First-principles data

ZnO (hexagonal, P63mc) with 2.78% Nb occupancy on the Zn site (1.2×10²¹ cm⁻³), periodic array of neutral dopants, at the undoped r2SCAN lattice, site symmetry m, no spin-orbit coupling | HSE06 on r2SCAN geometries (remark: not checked against measurements; another form is close in energy, and other methods may prefer it) | E_F − E_C (rigid-band approximation, undoped host at the same electron concentration): 1.175 eV | DOS at the Fermi level in the rigid-band approximation (undoped host, same electron density): 1.9e+21 per eV per cm³